Calculated properties

Formula & Space group & Case & Theory & Result \\
\hline
Sr₂IrNbO₆ & P2₁/m & 193Ir Mössbauer spectroscopy & DFT-r2SCAN & quadrupole splitting (Ir) 0.98 mm/s; field gradient Vzz (Ir) 6.10 ×10²¹ V/m²; field gradient's asymmetry (Ir) 0.50 \\
WNi2Ir & I-4m2 & 193Ir Mössbauer spectrum & DFT-r2SCAN & quadrupole splitting (Ir) -1.20 mm/s; field gradient Vzz (Ir) -7.80 ×10²¹ V/m²; field gradient's asymmetry (Ir) 0.00 \\
GaIrRhY$_{2}$ & Imm2, orthorhombic & 193Ir Mössbauer spectrum & DFT-r2SCAN & quadrupole splitting (Ir) -5.96 mm/s; field gradient Vzz (Ir) -34.6 ×10²¹ V/m²; field gradient's asymmetry (Ir) 0.87 \\
Ir$_{2}$Ni & Cmcm, orthorhombic & 193Ir Mössbauer spectrum & DFT-r2SCAN & quadrupole splitting (Ir) 0.74 mm/s; field gradient Vzz (Ir) 4.39 ×10²¹ V/m²; field gradient's asymmetry (Ir) 0.77 \\
AuCa$_{2}$IrN & P4/mmm, tetragonal & 197Au Mössbauer spectrum & DFT-r2SCAN & quadrupole splitting (Au) -0.47 mm/s; field gradient Vzz (Au) -4.46 ×10²¹ V/m²; field gradient's asymmetry (Au) 0.00 \\
MgAu3Zn3 & R-3 & 197Au Mössbauer spectrum & DFT-r2SCAN & quadrupole splitting (Au) 1.89 mm/s; field gradient Vzz (Au) 17.4 ×10²¹ V/m²; field gradient's asymmetry (Au) 0.38 \\
AuP$_{2}$Pd$_{8}$ & C2/m, monoclinic & 197Au Mössbauer spectrum & DFT-r2SCAN & quadrupole splitting (Au) -0.22 mm/s; field gradient Vzz (Au) -2.06 ×10²¹ V/m²; field gradient's asymmetry (Au) 0.34 \\
Au$_{3}$Ba$_{2}$Mg$_{6}$ & P$\bar{6}$2m, hexagonal & 197Au Mössbauer spectrum & DFT-r2SCAN & quadrupole splitting (Au) -1.73 mm/s; field gradient Vzz (Au) -14.9 ×10²¹ V/m²; field gradient's asymmetry (Au) 0.76 \\